At the r2SCAN0 level, VCa11Sr4O16 in I4/mmm, tetragonal shows a formation energy per atom of -3.07 eV atom⁻¹.